According to HSE06, P2TeSe2 (C2/m, monoclinic) has a calculated smallest direct gap of 1.21 eV. According to r2SCAN+U, spinel cobalt manganite has a shear elastic modulus of 60 GPa and a Young's modulus E of 159 GPa. At the a photodiode's simulation (drift-diffusion, with HSE06's gap and AMSET on r2SCAN's bands) level, AlCl3 (C2/m) shows a bandwidth-efficiency product (BEP) of 0.00 GHz and a photodiode quantum efficiency (QE) at 193 nm of 0.00 %. At the r²SCAN level, Ag3ZnIn (20-1) (P21/m, monoclinic) shows a work function Φ of 4.29 eV. At the DD-RSH-CAM with spin-orbit coupling level, La3GaO6 (Cmc21) shows a calculated E_g^dir − E_g (DD-RSH-CAM) of 0.15 eV. At the r²SCAN level, the (112) surface of ThIr2Si2 (P4/nmm) shows a surface energy of 1.72 J/m2. According to r²SCAN, Ac2AuO2 (I4/mmm, tetragonal) has a mass density of 9.63 g/cm^3 and an E_coh per atom of 5.94 eV per atom. At the PBEsol level, La2HgC2 (I4/mmm, tetragonal) shows a shear elastic modulus of 48 GPa and a Young's modulus E of 122 GPa. According to r²SCAN, TmCoGe2 (110) (Cmcm, orthorhombic) (nonmagnetic calculation) has a surface energy of 1.25 J/m2. At the derived from AMSET without the carriers' screening of phonons (r2SCAN's bands fitted to HSE06's, with spin-orbit coupling), and from the phonons' Boltzmann equation (r2SCAN) level, In6WO12 (R-3, rhombohedral) shows a peak n-type ZT at 900 K with the lattice thermal conductivity scaled from 300 K of 0.1087. According to r²SCAN, Sr2PdAl2 (110) (C2/c, monoclinic) has a surface energy of 0.65 J/m2. According to derived from displacements and Berry phases for the dielectric response (r2SCAN+U), TiV3O9 (C2/m) has a lowest IR-active phonon frequency of 115 cm⁻¹. According to r²SCAN, Cu4HfSe4 (P-43m, cubic) has a net spin moment of 0.00 Bohr magnetons per atom. At the Meep, on r2SCAN level, Zr3ON (R-3, rhombohedral) shows a contrast of the reticle's dense line/space pattern of 96.4 % and a reticle-induced offset in best focus between two pitches of 7.0 nm. According to r²SCAN, In6MoO12 (0001) (R-3, rhombohedral) has an ionization energy of 7.13 eV. According to AMSET (on r2SCAN's bands), LiCa2CuN2 (P42/mnm, tetragonal) has an electron mobility in the photodiode of 26.1 cm² V⁻¹ s⁻¹ and a hole mobility in the photodiode of 3.6 cm² V⁻¹ s⁻¹.